First-principles data

compound, system, method, remark, result
reaction Cu(hfac)(cod)* → Cu(cod)* + hfac* on Al-terminated θ-CuAl2(001) precovered with 13.7 H per nm², "1.83 nm² cell, cod: 1,5-cyclooctadiene, hfac: hexafluoroacetylacetonate", rev-vdW-DF2, "this method missed its lab check on clean surfaces' barriers; the barrier may be too high, as the path starts above the reactants' lowest state; the saddle has no imaginary mode on a rigid slab; the surface itself rearranges; the layer rearranges into a higher form than its reference, and a lower one may exist; may include a further rebuilding of the surface; any barrier to entering the layer is left out", saddle-point energy with respect to the gaseous reactant -2.53 eV
surface reaction BH3_ads → BH2_ads + H_ads on Mo(110) with 10.7 × 10¹⁴ cm⁻² of preadsorbed O, supercell area of 1.12 nm², optB88-vdW//rev-vdW-DF2, "the same calculation in rev-vdW-DF2 missed its lab check on clean surfaces' barriers; the layer has a lower arrangement that the search missed; the layer rearranges into a higher form than its reference, and a lower one may exist; any barrier to entering the layer is left out", saddle-point energy with respect to the gaseous reactant -1.82 eV
reaction chd* → cyclo[CH2CHCHCHCHCH]* + H* on Ru(0001) precovered with 1.3 hfac per nm², "1.59 nm² cell, chd: 1,3-cyclohexadiene, hfac: hexafluoroacetylacetonate", optB88-vdW//rev-vdW-DF2, the same calculation in rev-vdW-DF2 missed its lab check on clean surfaces' barriers; any barrier to entering the layer is left out, saddle-point energy with respect to the gaseous reactant -2.54 eV
reaction AlCpCl2* → AlCpCl* + Cl* on Al-terminated NiAl(100), -, r2SCAN+rVV10//rev-vdW-DF2, the same calculation in rev-vdW-DF2 missed its lab check, saddle-point energy with respect to the gaseous reactant -2.87 eV
dissociation of adsorbed CH3OH into adsorbed CH3O and H on Rh(211) with 1.7 preadsorbed Cp ligands per nm², supercell area of 1.78 nm², optB88-vdW//rev-vdW-DF2, the same calculation in rev-vdW-DF2 missed its lab check on clean surfaces' barriers; the search may have missed a lower arrangement of the layer; any barrier to entering the layer is left out, saddle-point energy with respect to the gaseous reactant -0.14 eV
reaction Ti(N(CH3)2)2Cl2* → Ti(N(CH3)2)2Cl* + Cl* on Al-terminated Al3Ti(110) precovered with 2.9 N(CH3)2 per nm², supercell area of 1.4 nm², r2SCAN+rVV10//rev-vdW-DF2, "the same calculation in rev-vdW-DF2 missed its lab check on clean surfaces' barriers; the barrier may be too high, as the path starts above the reactants' lowest state; may include the slab's own magnetism; the program warned about an electronic state; the layer rearranges into a higher form than its reference, and a lower one may exist", "saddle-point energy with respect to the gaseous reactant -0.27 eV; transition-state energy relative to that on the clean surface, both referenced to the gas phase 1.54 eV"
the reaction RhCl3* → RhCl2* + Cl* on Si-terminated MnP-type RhSi(011) (axes b < a < c) precovered with 15.2 H per nm², 1.58 nm² cell, r2SCAN+rVV10//rev-vdW-DF2, the same calculation in rev-vdW-DF2 missed its lab check on clean surfaces' barriers; the saddle has no imaginary mode on a rigid slab, "saddle-point energy with respect to the gaseous reactant -3.00 eV; transition-state energy relative to that on the clean surface, both referenced to the gas phase 1.51 eV"
the reaction CH3CH2OH* → CH2CH2OH* + H* on Ir(111) precovered with 1.9 hfac per nm², "1.61 nm² cell, hfac: hexafluoroacetylacetonate", optB88-vdW//rev-vdW-DF2, the same calculation in rev-vdW-DF2 missed its lab check on clean surfaces' barriers; any barrier to entering the layer is left out, saddle-point energy with respect to the gaseous reactant -0.41 eV
"adsorbed Si3H8 splitting into adsorbed SiH3SiH2 and adsorbed SiH3 on the Si-terminated (10-12) facet of TaSi2, precovered with 3.9 N(CH3)2 nm⁻²", supercell area of 1.53 nm², rev-vdW-DF2, "this method missed its lab check on clean surfaces' barriers; the surface itself rearranges; the layer rearranges into a higher form than its reference, and a lower one may exist; only an estimate, as no saddle converged", saddle-point energy with respect to the gaseous reactant 0.63 eV
the reaction SiH2I2* → SiHI2* + H* on Ru/Si-terminated CsCl-type RuSi(110) precovered with 7.2 Cl per nm², 0.97 nm² cell, RPBE//rev-vdW-DF2, "the surface itself rearranges; the layer rearranges into a higher form than its reference, and a lower one may exist; any barrier to entering the layer is left out", saddle-point energy with respect to the gaseous reactant 2.10 eV
the reaction Si3H8* → SiH3SiH2* + SiH3* on Si-terminated tetragonal MoSi2(112) precovered with 9.7 CO per nm², 1.24 nm² cell, r2SCAN+rVV10//rev-vdW-DF2, "the same calculation in rev-vdW-DF2 missed its lab check on clean surfaces' barriers; the layer has a lower arrangement that the search missed; the surface itself rearranges; counts from the reactant's rearranged layer; may include a further rebuilding of the surface; only an estimate, as no saddle converged", saddle-point energy with respect to the gaseous reactant 2.40 eV
"adsorbed Si3H8 splitting into adsorbed SiH3SiH2 and adsorbed SiH3 on the Si-terminated (111) facet of NiSi2, precovered with 7.8 CO nm⁻²", supercell area of 1.15 nm², r2SCAN+rVV10//rev-vdW-DF2, "the same calculation in rev-vdW-DF2 missed its lab check on clean surfaces' barriers; the layer has a lower arrangement that the search missed; counts from the reactant's rearranged layer; the top may be too high, as its layer is in a higher form than the reactant's; the layer is metastable; only an estimate, as no saddle converged", "saddle-point energy with respect to the gaseous reactant 1.08 eV; transition-state energy relative to that on the clean surface, both referenced to the gas phase 0.72 eV"
reaction Al(CH3)2Cl* → Al(CH3)Cl* + CH3* on Al-terminated RuAl(100) precovered with 3.1 (Cp) per nm², supercell area of 1.61 nm², RPBE//rev-vdW-DF2, the saddle has no imaginary mode on a rigid slab; any barrier to entering the layer is left out, saddle-point energy with respect to the gaseous reactant 1.54 eV
"transfer of one hydrogen atom from SiH3N(CH3)2* to the surface, leaving SiH2N(CH3)2*, on CoSi(100) (Co/Si-terminated, 3.4 preadsorbed N(CH3)2/nm²)", supercell area of 1.17 nm², optB88-vdW//rev-vdW-DF2, "the same calculation in rev-vdW-DF2 missed its lab check on clean surfaces' barriers; the layer rearranges into a higher form than its reference, and a lower one may exist", "saddle-point energy with respect to the gaseous reactant -1.06 eV; transition-state energy relative to that on the clean surface, both referenced to the gas phase 0.82 eV"
bond-breaking step that turns adsorbed CH2CHNCCH2 into adsorbed CH2CNCCH2 plus hydrogen adatom on Co/Si-terminated CoSi2(110), -, rev-vdW-DF2, this method missed its lab check, saddle-point energy with respect to the gaseous reactant -2.18 eV
H transfer to the surface (Si3H8* → SiH3SiHSiH3* + H*) on the Si-terminated NbSi2(10-12) slab with a preadsorbed Cl layer of 9.1 atoms nm⁻², supercell area of 1.53 nm², RPBE//rev-vdW-DF2, "the layer has a lower arrangement that the search missed; the barrier may be too high, as the path starts above the reactants' lowest state; the surface itself rearranges; the layer rearranges into a higher form than its reference, and a lower one may exist; the search may have missed a lower arrangement of the layer; may include a further rebuilding of the surface", saddle-point energy with respect to the gaseous reactant 3.05 eV